compound, symmetry, system, method, CQ(²⁵Mg) [MHz], net spin within the atom's Voronoi cell [electrons]
cubic magnesium monoxide, Fm-3m, "S_O center, charge +1, spin 1/2, about D2h symmetry, nucleus: Mg with 5 O at 1.94 to 2.14 Å and 1 S at 2.32 Å, 2.32 Å from the atom with the most spin, mean of 4 alike", r2SCAN on HSE06 geometries, -6.51, 0.009